{"compound": "CoSi2", "space_group": "Fm-3m, no. 225", "system": "(111) cleavage with Sb replacing Si atoms at the fracture plane, fluorite-type structure, 2.05 Sb per nm² (1 per 4 primitive surface cells), charge-neutral cell, cleaved between atomic planes 1.53 Å apart, Si-terminated on both sides", "method": "r²SCAN", "traction at a rigid opening displacement of 0.25 Å [GPa]": 23.4, "traction at a rigid opening displacement of 0.45 Å [GPa]": 26.2, "traction at a rigid opening displacement of 0.65 Å [GPa]": 24.0, "traction at a rigid opening displacement of 0.9 Å [GPa]": 18.8, "traction at a rigid opening displacement of 1.4 Å [GPa]": 6.84, "traction at a rigid opening displacement of 2.2 Å [GPa]": 1.66}